DFT results

Q: What does rev-vdW-DF2 give for the reaction Al(EtCp)(CH3)* → Al(EtCp)* + CH3* on Al/Ru-terminated RuAl(110)?
A: The Al-C distance in the transition state (breaking bond) is 2.53 Å, the magnitude of the transition state's imaginary frequency (rigid slab) is 158 cm-1, the net Bader charge on the adsorbate in the transition state is 0.12 e and the zero-point correction to the forward barrier is -0.02 eV.

Task: estimate the rev-vdW-DF2 result for the dissociation of adsorbed Al(C2H5)2F into adsorbed Al(C2H5)F and C2H5 on the Al-terminated Ni2Al3(10-11) surface.
Answer: Al-C distance in the transition state (breaking bond) 2.48 Å, magnitude of the transition state's imaginary frequency (rigid slab) 54 cm-1, net Bader charge on the adsorbate in the transition state -1.03 e and zero-point correction to the forward barrier 0.00 eV

Q: What does rev-vdW-DF2 give for Al(C2H5)3* splitting into Al(C2H5)2* and C2H5* on the (110) facet of D0₂₃-ZrAl3, Al-terminated (remark: it probably has a faster way to split; the saddle is mainly another motion than the bond's breaking; a reactant or product has no intact minimum; further bonds break past the saddle)?
A: The Al-C distance in the transition state (breaking bond) is 2.21 Å, the magnitude of the transition state's imaginary frequency (rigid slab) is 153 cm-1, the net Bader charge on the adsorbate in the transition state is -0.97 e and the zero-point correction to the forward barrier is -0.01 eV.

Q: What does rev-vdW-DF2 give for the reaction Al(CH3)3* → Al(CH3)2* + CH3* on Al/Sc-terminated Al3Sc(111) precovered with 3.0 (Cp) per nm² (slab area 2.03 × 10⁻¹⁴ cm² per cell) (remark: the surface itself rearranges; may include a further rebuilding of the surface)?
A: The Al-C distance in the transition state (breaking bond) is 2.35 Å, the magnitude of the transition state's imaginary frequency (rigid slab) is 44 cm-1, the net Bader charge on the adsorbate in the transition state is -0.83 e and the zero-point correction to the forward barrier is 0.02 eV.

Q: What does rev-vdW-DF2 give for the reaction Al(CH3CH(CH2)CH3)2(hfac)* → Al(CH3CH(CH2)CH3)(hfac)* + CH3CH(CH2)CH3* on Al/Cu-terminated η2-CuAl(001) (axes b < c < a) (hfac: hexafluoroacetylacetonate) (remark: an earlier saddle may be higher)?
A: The Al-C distance in the transition state (breaking bond) is 3.02 Å, the magnitude of the transition state's imaginary frequency (rigid slab) is 130 cm-1, the net Bader charge on the adsorbate in the transition state is -2.04 e and the zero-point correction to the forward barrier is -0.01 eV.

Task: estimate the rev-vdW-DF2 result for dissociation of adsorbed AlH2(CH3) into adsorbed AlH2 and CH3 on the (101) surface of θ-CuAl2, Al/Cu-terminated.
Answer: Al-C distance in the transition state (breaking bond) 2.57 Å, magnitude of the transition state's imaginary frequency (rigid slab) 68 cm-1, net Bader charge on the adsorbate in the transition state -0.30 e and zero-point correction to the forward barrier -0.04 eV